Simulation summary

Q: What does GGA-PBEsol give for a (100) film of Cs2NF (about 7 Å thick (on the ordered crystal's own axes), with K for the outermost Cs)?
A: The work function φ is 1.21 eV.